Calculated properties

We ran PBE0-D3(BJ)/SMD//B3LYP-D4 on the aqueous cleavage of the Si-Si bond of SiH-Si at a corner of a ten-atom cage cut from silicon and capped with H, as on a (111) face (a cluster model of silicon) by water (helped by H3PO4) (3 further explicit waters, etchant at 1 mol/L, associative path) (remark: this method missed its lab check; the change with temperature is unreliable) and found that its log10 of the Eyring rate constant per bond (s⁻¹) at 80 °C and 1 M etchant is -12.4 and its log10 of the Eyring rate constant per bond (s⁻¹) at 160 °C and 1 M etchant is -9.4. We ran ωB97M-V/C-PCM//B3LYP-D4 on aqueous Ge-H bond oxidation with AcOOH as the oxidant in the Ge(GeH3)(SiH3)2-H cluster used to model SiGe (3 further explicit waters, etchant at 1 mol/L, one-step oxidation) (remark: this method missed its lab check; the change with temperature is unreliable; B3LYP-D4 and ωB97M-V disagree, so the saddle may be misplaced; probably too high, as this functional overestimates saddles with a long O-O bond; ωB97M-V's barriers for Ge and SiGe are far above those from measured etch rates) and found that its log10 of the Eyring rate constant per bond (s⁻¹) at 80 °C and 1 M etchant is -8.7. When the aqueous cleavage of the Si-Si bond of Si(SiH3)F2-SiH3 (a cluster model of silicon) by HF2⁻ (2 further explicit waters, etchant at 1 mol/L, associative path) is calculated with DLPNO-CCSD(T)/CBS//B3LYP-D4 plus ωB97M-V/SMD solvation (remark: this method missed its lab check; the change with temperature is unreliable), the log10 of the Eyring rate constant per bond (s⁻¹) at 80 °C and 1 M etchant is 2.0. We ran LC-ωPBE-D3(BJ)/SMD//B3LYP-D4 on aqueous cleavage of the Si-O bond in SiF3-OH by H2O with help from H3PO4 (3 further explicit waters, etchant at 1 mol/L, associative path) (remark: this method missed its lab check; the change with temperature is unreliable) and found that its log10 of the Eyring rate constant per bond (s⁻¹) at 80 °C and 1 M etchant is 5.1 and its log10 of the Eyring rate constant per bond (s⁻¹) at 160 °C and 1 M etchant is 4.6. We ran PBE0-D3(BJ)/SMD//B3LYP-D4 on Al–N bond scission in Al(OH)F(H2O)-NHAl(OH)2(H2O), a molecular model of AlN, via acidic hydrolysis with H3O⁺ in water (3 further explicit waters, etchant at 1 mol/L, hydrolysis) (remark: this method missed its lab check; the change with temperature is unreliable; the metal has fewer neighbors than in many solids, so may react far more easily than its film; the metal may hold too few waters; ωB97M-V's barriers on metals are below measured ones; forms with a further bridge, which can be much lower, were left out) and found that its log10 of the Eyring rate constant per bond (s⁻¹) at 80 °C and 1 M etchant is 3.0 and its log10 of the Eyring rate constant per bond (s⁻¹) at 160 °C and 1 M etchant is 4.7. When the gallium silicate model compound Si(OH)3-OGa(OH)2(H2O) undergoing H3PO4-facilitated Si–O hydrolysis in water (3 further explicit waters, etchant at 1 mol/L, associative path) is calculated with LC-ωPBE-D3(BJ)/SMD//B3LYP-D4 (remark: this method missed its lab check; B3LYP-D4 and ωB97M-V disagree, so the saddle may be misplaced; the metal has fewer neighbors than in many solids, so may react far more easily than its film; the metal may hold too few waters; forms with a further bridge, which can be much lower, were left out), the log10 of the Eyring rate constant per bond (s⁻¹) at 25 °C and 1 M etchant is 0.1. When the aqueous reaction of HF with Si(NH2)3–NH2 (a molecular model of silicon nitride) to cleave the Si–N linkage (6 further explicit waters, etchant at 1 mol/L, associative path) is calculated with r2SCAN-D4/SMD//B3LYP-D4 (remark: this method missed its lab check; the change with temperature is unreliable; ωB97M-V's Si-N barriers are far below those from measured etch rates), the log10 of the Eyring rate constant per bond (s⁻¹) at 80 °C and 1 M etchant is 9.0. We ran LC-ωPBE-D3(BJ)/SMD//B3LYP-D4 on Zr–O bond cleavage in Zr(OH)2F-OZr(OH)3 (a cluster model of ZrO2) by HF together with H3O⁺ in aqueous solution (3 further explicit waters, etchant at 1 mol/L, its parts already together, a path on which the metal first binds the new group) (remark: this method missed its lab check; the change with temperature is unreliable; the metal has fewer neighbors than in many solids, so may react far more easily than its film; the metal may hold too few waters; ωB97M-V's barriers on metals are below measured ones; forms with a further bridge, which can be much lower, were left out) and found that its log10(k_Eyring/s⁻¹) per bond at 80 °C with 1 mol/L pre-associated etchant is 5.0. We ran PBE0-D3(BJ)/SMD//B3LYP-D4 on the aqueous cleavage of the Si-O bond of Si(OSiH3)2(OH)-OH (a cluster model of SiO2) by F⁻ with NH4⁺ (3 further explicit waters, etchant at 1 mol/L, its parts already together, associative path) (remark: this method missed its lab check; the change with temperature is unreliable) and found that its log10(k_Eyring/s⁻¹) per bond at 80 °C with 1 mol/L pre-associated etchant is 1.9. We ran r2SCAN-D4/SMD//B3LYP-D4 on the wet chemical oxidation of the Si-Si bond of Si(OH)3-SiH(SiH3)2 (Si cluster model) with aqueous H2O2 (3 further explicit waters, etchant at 1 mol/L, multistep oxidation) (remark: this method missed its lab check; the change with temperature is unreliable) and found that its log10 of the Eyring rate constant per bond (s⁻¹) at 80 °C and 1 M etchant is 2.0. When the aqueous cleavage of the Si-Si bond of SiH(OSiH3)2-SiH3 (a cluster model of silicon's native oxide) by water (helped by H3PO4) (3 further explicit waters, etchant at 1 mol/L, associative path) is calculated with r2SCAN-D4/SMD//B3LYP-D4 (remark: this method missed its lab check; the change with temperature is unreliable), the log10 of the Eyring rate constant per bond (s⁻¹) at 80 °C and 1 M etchant is -4.4 and the log10 of the Eyring rate constant per bond (s⁻¹) at 160 °C and 1 M etchant is -3.2. When scission of the Zn-O linkage in Zn(OH)(H2O)2-OIn(OH)2(H2O), a cluster model for an oxide containing In, Ga, Zn or Sn such as IGZO or ITO, by H2C2O4 in water (3 further explicit waters, etchant at 1 mol/L, a path on which the metal first binds the new group) is calculated with LC-ωPBE-D3(BJ)/SMD//B3LYP-D4 (remark: this method missed its lab check; the change with temperature is unreliable; the metal has fewer neighbors than in many solids, so may react far more easily than its film; the metal may hold too few waters; ωB97M-V's barriers on metals are below measured ones; forms with a further bridge, which can be much lower, were left out), the log10 of the Eyring rate constant per bond (s⁻¹) at 80 °C and 1 M etchant is 8.2. When the reaction of SiF3-NHSiH3 (Si3N4 cluster model) with two HF in water to break the Si–N bond (3 further explicit waters, etchant at 1 mol/L, its parts already together, associative path) is calculated with DLPNO-CCSD(T)/CBS//B3LYP-D4 plus ωB97M-V/SMD solvation (remark: this method missed its lab check; rough, as its top isn't a saddle; ωB97M-V's Si-N barriers are far below those from measured etch rates), the log10(k_Eyring/s⁻¹) per bond at 25 °C with 1 mol/L pre-associated etchant is 6.0. We ran r2SCAN-D4/SMD//B3LYP-D4 on the aqueous cleavage of the Hf-O bond of Hf(OH)3-OHf(OH)3 (a cluster model of HfO2) by oxalic acid (3 further explicit waters, etchant at 1 mol/L, a path on which the metal first binds the new group) (remark: this method missed its lab check; the change with temperature is unreliable; the metal has fewer neighbors than in many solids, so may react far more easily than its film; the metal may hold too few waters; ωB97M-V's barriers on metals are below measured ones; forms with a further bridge, which can be much lower, were left out) and found that its log10 of the Eyring rate constant per bond (s⁻¹) at 80 °C and 1 M etchant is 4.8. We ran PBE0-D3(BJ)/SMD//B3LYP-D4 on In–As bond scission in In(OH)2(H2O)-AsH2, a molecular model of InAs, via acidic hydrolysis with H3O⁺ in water (2 further explicit waters, etchant at 1 mol/L, hydrolysis) (remark: this method missed its lab check; the change with temperature is unreliable; the metal has fewer neighbors than in many solids, so may react far more easily than its film; the metal may hold too few waters; ωB97M-V's barriers on metals are below measured ones) and found that its log10 of the Eyring rate constant per bond (s⁻¹) at 80 °C and 1 M etchant is -0.1 and its log10 of the Eyring rate constant per bond (s⁻¹) at 160 °C and 1 M etchant is 2.2. We ran LC-ωPBE-D3(BJ)/SMD//B3LYP-D4 on the aqueous cleavage of the Ga-P bond of Ga(OH)2(H2O)-PH2 (a cluster model of GaP) by H3PO4 (2 further explicit waters, etchant at 1 mol/L, a path on which the metal first binds the new group) (remark: this method missed its lab check; the change with temperature is unreliable; the metal has fewer neighbors than in many solids, so may react far more easily than its film; the metal may hold too few waters; ωB97M-V's barriers on metals are below measured ones) and found that its log10 of the Eyring rate constant per bond (s⁻¹) at 80 °C and 1 M etchant is 5.2 and its log10 of the Eyring rate constant per bond (s⁻¹) at 160 °C and 1 M etchant is 6.6.